First-principles data

Crystal & Case & Method & Kinetic energy of B along the surface normal at t = 4.53 fs [eV] & Kinetic energy of B along the surface normal at t = 8.9 fs [eV] & Kinetic energy of B along the surface normal at t = 15.17 fs [eV] & Kinetic energy of B along the surface normal at t = 21.81 fs [eV] & Kinetic energy of B along the surface normal at t = 32.14 fs [eV] & Kinetic energy of B along the surface normal at t = 49.56 fs [eV] \\
\hline
monolayer hexagonal BN (h-BN), freestanding & recoil ejection of B from the surface, kick 50° from the outward normal at a random open azimuth to the outermost B, which has 3 B-N bonds to the surface, 4.06 nm² cell at 0 K, single trajectory after a 20.46 eV recoil & r²SCAN molecular dynamics & 7.53 & 5.70 & 3.03 & 2.19 & 0.95 & 0.22 \\